Simulation summary

Within RPBE, intergranular diffusion of tantalum along the Σ5(210)[001] symmetrical tilt boundary of bcc molybdenum (remark: the same calculation in r2SCAN missed its lab check) is found to have an activation energy for migration of the Ta interstitial or interstitialcy along [001] of 1.34 eV.